Calculated properties

## VCu3Ru5 in Imm2
HSE03 results
remark: doubtful: it includes the strain energy of another functional's geometry
ΔH_mix relative to VRu8 (I4/mmm) and VCu8 (I4/mmm): 54.56 meV per atom